Within GGA-PBEsol, Al vacancy migration along the Σ3 [1-10](112) symmetric tilt GB of RhAl (CsCl structure) (remark: not checked against measurements) is found to have an energy of the defect at the boundary minus that of the same defect in bulk RhAl of 0.17 eV.
Within r2SCAN+rVV10, antipolar orthorhombic (Pbca) Hf0.5Zr0.5O2 with La on 6.25% of the cation sites and compensating vacancies on 1.56% of the O sites (clamped to the polar phase's (001) plane at 0% biaxial strain, in its own lowest orientation, one quasi-random Hf15Zr15La2O63 cell) (remark: not checked against measurements) is found to have a shortest axis of the pseudocubic unit cell of 5.066 Å, a b_pc (a_pc ≤ b_pc ≤ c_pc) of 5.097 Å and a length of the longest pseudocubic cell edge of 5.281 Å.